First-principles data

We ran PBE on Pb1 Pd3 Se4 in Pmmm, no. 47 (lattice fixed to that of PbPd₃S₄) and found that its near-Fermi-level density of states (DOS, window half-width ≈ 0.2 eV) is 0.323 states/eV per atom. When Ag2BaSnS4 in C2/m (on the lattice of Ag2PbSnS4) is calculated with r²SCAN (remark: doubtful: the average over energy may be far from the value at the Fermi level itself, and can even change the other way), the near-Fermi-level density of states (DOS, window half-width ≈ 0.2 eV) is 0.202 states/eV per atom. We ran r²SCAN on Co4 Fe2 Ga1 Tl1 in R3̄m, no. 166 (remark: doubtful) and found that its near-Fermi-level density of states (DOS, window half-width ≈ 0.2 eV) is 0.555 states/eV per atom and its spin polarization near the Fermi level is -38.72 %. When Mo1 O5 Si1 in Amm2, no. 38 is calculated with PBE, the near-Fermi-level density of states (DOS, window half-width ≈ 0.2 eV) is 0.188 states/eV per atom.